Calculated properties

r2SCAN+rVV10 run on a-SiO2 with 4.1 OH/nm², etch step (*O)SiF3 + HF(g) + H2O(g) → *OH + H2O(g) + SiF4(g) (HF breaking the last Si-O back bond, with H2O as the proton's relay; once the site has reacted with 1 HF), initial first coordination shell of one Si: F at 1.56, 1.57, 1.57 Å and O at 1.59 Å, in-plane cell area 1.45 nm² (remark: this method missed its lab check on barriers; a barrierless path may exist; one patch of a glass that a learned potential made; one site of one small amorphous model; the surface is metastable, as it has a lower form) finished: intrinsic activation energy (relative to the adsorbed reactant) = 0.34 eV, apparent activation barrier relative to the separated reactants = -1.05 eV, reverse reaction barrier with an intermediate as the initial state = 0.20 eV, Ea,overall (largest rise from any state to a later one, incl. desorption) = 1.27 eV